Simulation summary

Crystal	Symmetry	Theory	Valence band complexity factor Nv*K* from HSE06	Hole mass mh along the lowest-mass direction with the HSE06 hybrid functional [m_0]	Largest principal hole effective mass (HSE06) [m_0]	min[E_VB1(k) − E_VB2(k)] for the top two valence bands near the VBM (HSE06) [eV]	Assured hole complexity factor calculated with the HSE06 hybrid functional	Assured DOS mass md* for holes from HSE06 [m_0]
monoclinic MgAuInSe3	Cm, monoclinic	hybrid DFT (HSE06)	5.6	0.23	20.94	0.42	4.2	1.68
wurtzite-derived Zn3MoN4	-	hybrid DFT (HSE06)	0.9	1.22	1.59	0.41	0.9	1.35